DFT results

crystal  space group  method  electron density of states mass [m_e]  effective density of conduction states at 300 K [per cm³]  distance to the next conduction band of its spin [eV]  hole mass [m_e]  hole density of states mass [m_e]  effective density of valence states at 300 K [per cm³]
MgZn2Ti3O8  C2/m  r2SCAN+U  1.7  5.8e+19  0.07  8.3  6.6  4.3e+20